r²SCAN gives trigonal Pt-Ni-Al compound PtNi$_{3}$Al$_{6}$(11$\bar{2}$0) in P3m1, no. 156 (film 6.1 angstroms in thickness) (remark: doubtful) a density of states within about 0.2 eV of the Fermi level of 0.463 states/eV per atom. SOGGA gives orthorhombic Ag-In-Bi compound AgInBi(100) in Immm, no. 71 (film 4.2 angstroms in thickness) a density of states within about 0.2 eV of the Fermi level of 0.682 states/eV per atom. GGA-PBEsol gives a (001) film of FeCo6Ni2 (about 10 Å thick (on the ordered crystal's own axes)) a density of states within about 0.2 eV of the Fermi level of 1.193 states/eV per atom, a spin polarisation near the Fermi level of -68.92 % and a largest spin moment on one atom of 2.436 μB. r²SCAN predicts that the (001) facet of monoclinic hafnium cobalt silicide (Hf$_{2}$Co$_{3}$Si$_{4}$) in P2$_{1}$/c, no. 14 (film 9.6 angstroms in thickness) has a density of states within about 0.2 eV of the Fermi level of 0.597 states/eV per atom. r²SCAN predicts that the (001) facet of orthorhombic nickel boride (Ni$_{2}$B) in Pnma, no. 62 (film 6.2 angstroms in thickness) has a density of states within about 0.2 eV of the Fermi level of 0.530 states/eV per atom. GGA-PBEsol gives monoclinic Pt-Pd-Zn compound PtPdZn$_{4}$(100) in C2/m, no. 12 (film 16.2 angstroms in thickness) a density of states within about 0.2 eV of the Fermi level of 0.283 states/eV per atom. BEEF-vdW gives hexagonal Co-Ni compound CoNi(11$\bar{2}$0) in P$\bar{6}$m2, no. 187 (film 7.3 angstroms in thickness) a density of states within about 0.2 eV of the Fermi level of 1.395 states/eV per atom, a spin polarisation near the Fermi level of -76.60 % and a largest spin moment on one atom of 1.910 μB. HSE12 gives tetragonal Hf-Zr-Ag compound HfZrAg(100) in P4/nmm, no. 129 (film 7.7 angstroms in thickness) a density of states within about 0.2 eV of the Fermi level of 0.456 states/eV per atom. HSE predicts that monoclinic La$_{4}$BBrCl$_{4}$(010) in C2/m, no. 12 (film 8.2 angstroms in thickness) has a density of states within about 0.2 eV of the Fermi level of 0.455 states/eV per atom. HSEsol+SOC predicts that monoclinic Ag-In-Sn compound Ag$_{2}$In$_{3}$Sn$_{2}$(100) in C2/m, no. 12 (film 8.3 angstroms in thickness) (remark: doubtful) has a density of states within about 0.2 eV of the Fermi level of 0.326 states/eV per atom. r²SCAN predicts that tetragonal La-Pt-Pd-Al compound LaPtPdAl$_{2}$(100) in P4/nmm, no. 129 (film 4.4 angstroms in thickness) (remark: doubtful) has a density of states within about 0.2 eV of the Fermi level of 0.496 states/eV per atom. GGA-PBEsol gives the (0001) facet of rhombohedral silver copper sulfide (Ag$_{4}$CuS$_{2}$) in R$\bar{3}$m, no. 166 (film 14.2 angstroms in thickness) a density of states within about 0.2 eV of the Fermi level of 0.360 states/eV per atom. HSEsol predicts that the (110) surface of Sc8C2O in C2/m (11.2 Å film) has a density of states within about 0.2 eV of the Fermi level of 0.736 states/eV per atom. r²SCAN gives tetragonal V-Ru-Ni-Ga compound VRuNiGa(100) in I$\bar{4}$m2, no. 119 (film 3.8 angstroms in thickness) a density of states within about 0.2 eV of the Fermi level of 0.669 states/eV per atom. GGA-PBEsol gives a (100) film of BaAgCuSb2 (about 7 Å thick (on the ordered crystal's own axes)) a density of states within about 0.2 eV of the Fermi level of 0.443 states/eV per atom. SCAN+rVV10 predicts that a (001)-oriented film of V-W compound V$_{2}$W$_{5}$ (~14 Å thick ({310} of the parent cubic lattice), outermost W replaced by Ta) has a density of states within about 0.2 eV of the Fermi level of 0.723 states/eV per atom.